Simulation summary

With PBEsol (partly with r2SCAN force constants) + T-matrix and Boltzmann transport, we obtain for Fe on In's site in ZnInGaO4 [R3m] (ordered model, charge +2, 3 unpaired electrons, no free-carrier scattering, 1e20 defects/cm³) (remark: the same calculation in r2SCAN missed its lab check on dopants that give free carriers; the defect's scattering is probably a little low; leaves out scattering by the defect's spin or reorientation; the change in the bonds probably reaches beyond the atoms calculated; the real, disordered material conducts heat much less well) an average phonon-defect relaxation rate 1/τ at 0.5 THz, force-constant change only of 0.064 ns⁻¹, an average phonon-defect relaxation rate 1/τ at 1 THz, force-constant change only of 0.86 ns⁻¹, an average phonon-defect relaxation rate 1/τ at 1.5 THz, force-constant change only of 4.5 ns⁻¹, an average phonon-defect relaxation rate 1/τ at 2 THz, force-constant change only of 29 ns⁻¹, an average phonon-defect relaxation rate 1/τ at 3 THz, force-constant change only of 43 ns⁻¹ and an average phonon-defect relaxation rate 1/τ at 4 THz, force-constant change only of 88 ns⁻¹.
With transition-state theory on rev-vdW-DF2//r2SCAN+rVV10, we obtain for the reaction O-H* + MoCl5 → O-MoCl4* + HCl at a full inhibitor layer of (dimethylamino)trimethylsilane (bound by SiMe3(NMe2) + H* → SiC3H9* + C2H7N; 2.8 per nm²) on amorphous SiO2 with 4.1 OH per nm² (1.45 nm² cell, gas at 10 Pa) (remark: not checked against measurements; an unconfirmed saddle; one patch of a glass that a learned potential made; the separated products may be too high; the slab has a lower form; with estimated vibrations) a log10 of the net rate per site in s⁻¹ at 250 °C, for this reaction in the absence of competing ones of -19.2, a log10 of the net rate per site in s⁻¹ at 400 °C, for this reaction in the absence of competing ones of -15.1 and a log10 of the net rate per site in s⁻¹ at 550 °C, for this reaction in the absence of competing ones of -12.4.